Cu (Fm-3m), ordered alloy with As substituting for 1 of 16 Cu atoms, Cu15As, neutral, Im-3m symmetry by DFT-r2SCAN (remark: good to about 1 Å³) → solute-induced change in volume ΔV per atom of arsenic, referenced to the pure matrix 4.8 Å^3